DFT results

We ran r²SCAN+rVV10 with HSE06 band edges on interstitial zirconium (Zr_i) in Hf3ZrS8 (space group R-3m, #166) (remark: further charges may be stable) and found that its unpaired electrons (charge +4) is 0.00 and its unpaired electrons (charge +3) is 1.
We ran r²SCAN with HSE06 band edges on germanium on the aluminum site (Ge_Al) in AgAlGe2O6 (space group C2/c, #15) and found that its unpaired electrons (charge +1) is 0.00, its unpaired electrons (charge 0) is 1 and its unpaired electrons (charge -1) is 0.00.
We ran r²SCAN with HSE06 band edges on cobalt at the indium position (Co_In) in indium gallium zinc oxide (ZnInGaO4) (space group R3m, #160) and found that its unpaired electrons (charge +1) is 1, its unpaired electrons (charge 0) is 0.00 and its unpaired electrons (charge -1) is 3.
When W vacancy in Lu2WO6 (space group P212121) is calculated with r²SCAN with HSE06 band edges, the unpaired electrons (charge +2) is 0.00, the unpaired electrons (charge +1) is 1, the unpaired electrons (charge -1) is 1, the unpaired electrons (charge -2) is 0.00, the unpaired electrons (charge -3) is 1 and the unpaired electrons (charge -4) is 0.00.
When Li on Ca's site in Na2CaZrSi2O7F2 (space group P21/c) is calculated with r²SCAN with HSE06 band edges (remark: further charges may be stable), the unpaired electrons (charge 0) is 1 and the unpaired electrons (charge -1) is 0.00.
When magnesium at the copper position (Mg_Cu) in Tl3Cu3Ta2S8 (space group C2, #5) (4c site (0.13, 0.25, 0.68)) is calculated with r²SCAN+rVV10 with HSE06 band edges (remark: further charges may be stable), the unpaired electrons (charge +1) is 0.00 and the unpaired electrons (charge 0) is 1.
We ran r²SCAN with HSE06 band edges on the bromine vacancy (V_Br) in K2(OH)Br (space group P21/m, #11) and found that its unpaired electrons (charge +1) is 0.00 and its unpaired electrons (charge 0) is 1.
When Ni on At's site in GeAt4O12 (space group P-1) (site 2i at 0.01 0.72 0.33) is calculated with r²SCAN with HSE06 band edges, the unpaired electrons (charge +1) is 2, the unpaired electrons (charge 0) is 1, the unpaired electrons (charge -2) is 3 and the unpaired electrons (charge -3) is 2.